r²SCAN gives UCuSb<sub>2</sub> (P2<sub>1</sub>/m, no. 11) an average volume of uranium atoms by Bader partitioning of 22.6 Å^3, an average volume of copper atoms by Bader partitioning of 14.6 Å^3 and an average volume of antimony atoms by Bader partitioning of 28.2 Å^3.